Computed values

crystal	method	length of the W-Cl bond to the dissociating ligand before dissociation [Å]	Σ(Wiberg-Mayer bond orders) to the leaving ligand	relaxed bond force constant k_relaxed for the bond that dissociates [N/m]	net charge on the dissociating ligand in the undissociated reactant from Bader analysis [e]	ΔE_elec for dissociation into unrelaxed fragments [kJ mol⁻¹]
the gas-phase reaction WCl2(OH)4 → WCl(OH)4 + Cl	PBE0-D3(BJ)	2.403	0.68	140	-0.61	376
gas-phase reaction WOCl4 → WOCl3 + Cl	PBE0-D3(BJ)	2.282	0.89	235	-0.48	379